According to r²SCAN, Mo3GaSi5 (I4mm) has an E_f of -0.38 eV per atom. At the r²SCAN+rVV10 level, MoIn26P27 (F-43m) shows a calculated bandgap energy of 0.14 eV. At the GGA-PBEsol level, Li2B3C3 (P63/mcm) shows an average volume per atom of 8.4 Å³ per atom. At the HSE level, BaGd2NiO5 (Immm) shows a calculated bandgap energy of 3.58 eV. At the HSE level, Ag7MnV7SiF48 (C2/m) shows a calculated bandgap energy of 1.82 eV. At the the study of adsorption in HSE06+D4 (starting from r²SCAN's structures) level, the Ni5Ta4O15(0001) surface (R-3) (slab: large) shows an energy of adsorption of OH from the D4-corrected HSE06 hybrid functional of 1.28 eV. According to r²SCAN, CaGeSiO5 (P212121) has a calculated direct band gap of 4.08 eV. At the r²SCAN+rVV10 level, Hf5Pt2Cu3In3Sn2 (C2) shows an E_f of -0.56 eV per atom. According to r²SCAN, Ca2ZrO4 (Pmc21) has a net spin moment of 0.00 μB/atom. At the AMSET (on r²SCAN's bands) level, BaTmCuS3 (Cmcm) (light: sun, lifetime: 1, gap: HSE06, bands: semilocal) shows a μn in the cell of 25.5 cm2/V·s and a hole mobility in the cell of 11.8 cm2/V·s. According to r²SCAN, alpha-quartz-type boron arsenate has an E_f of -1.79 eV per atom. According to r²SCAN+D4, the (10-1) surface of Cu2HfI6 (P21/c) has an E_surf of 0.19 J/m2. According to r²SCAN+rVV10, SrLa2Sb2Se3 (P4/nmm) has an average volume per atom of 28.4 Å³ per atom. At the r²SCAN+rVV10 level, Nb4W9Se26 (P-62c) shows a bulk modulus B0 of 48 GPa. According to r²SCAN, layered LCO has a high-frequency dielectric constant ε∞ (r2SCAN) of 6.00. According to r²SCAN, BeAl2SnN4 (I-42m) has a volumetric mass density of 4.60 g/cc, an energy above the convex hull of competing phases of 60 meV atom⁻¹ and a cohesive energy (E_coh) of 5.19 eV per atom.